Simulation summary

We ran vdW-DF-C09 on tetragonal Hf2CrPt in P4/mmm and found that its magnetic moment per atom is 0.12 μ_B/atom.

We ran PBEsol on tetragonal Cu2CdSiSe4 in I-42m and found that its elastic Debye temperature θ_D is 257.1 K.